First-principles data

According to r2SCAN meta-GGA, tetragonal Fe₃Co₂Si₂ in P4̄m2 has a V/N of 12 Å³ per atom.